rev-vdW-DF2//r²SCAN+rVV10 gives the removal of one surface atom as Zr(g) on ZrN(100) slab, initially bare, with S surface coverage of 7.2 atoms per square nanometre (lateral cell area of 0.84 nm²) (remark: not checked against measurements; a rebuilt layer, which a real surface needn't reach; an upper bound; the slab may be too thin) a minimum removal energy over the sites sampled, any ligands coming from the surface of 10.85 eV.